| crystal | symmetry | case | functional | result |
|---|---|---|---|---|
| monoclinic K6Na6Pt6SbTe11 | Cm, #8 | - | TM | calculated gap between filled and empty levels 0.127 eV |
| trigonal Cd5ZnS4Te2 | P3m1, #156 | neutral Cd vacancy (site 4 of 5), 36-atom simulation cell | GGA-PBEsol | calculated gap between filled and empty levels 0.000 eV |
| orthorhombic CdHg3STe3 | Amm2, #38 | S-site Cl, 1 out of 4 | r²SCAN | calculated gap between filled and empty levels 0.000 eV |
| trigonal Sn2Ge4SeTe5 | P3m1, #156 | Sn-site Sb (3-fold site), 1 out of 6 | WC | calculated gap between filled and empty levels 0.000 eV |
| trigonal Ge3N4 | P31c, #159 | Ge-site Mn (site 2 of 2), 1 out of 12 | HSE | calculated gap between filled and empty levels 1.620 eV; net spin moment of the cell 3 μB; largest spin moment on one atom 2.611 μB |
| orthorhombic NbVO5 | Pnma, #62 | vanadium-site Ga, 1 out of 4 | HSE | calculated gap between filled and empty levels 0.000 eV; largest spin moment on one atom 0.468 μB |
| InNH5OF4 | P-1 | neutral H vacancy (site 3 of 5), 24-atom cell | evGW@r²SCAN | calculated gap between filled and empty levels 7.232 eV |
| trigonal In5GaP4Sb2 | P3m1, #156 | neutral antisite Sb on the In sublattice (site 3 of 5), 36-atom simulation cell | LDA | calculated gap between filled and empty levels 0.000 eV |
| pyrite-type PdN2 | - | N-site Br, 1 out of 32 | HSE | calculated gap between filled and empty levels 0.000 eV |
| Sn3Ge3Si2 | Pm | Sb substituting for Sn (next to 1 Ge, 1 Si and 2 Sn), 1 in 12 | LDA | calculated gap between filled and empty levels 0.000 eV |
| orthorhombic Al4NP3 | Amm2, #38 | Al-site Zn (next to 4 P), 1 out of 24 | HSE | calculated gap between filled and empty levels 0.000 eV |
| triclinic BeHg3S4 | P1, #1 | - | rVV10 | calculated gap between filled and empty levels 0.101 eV |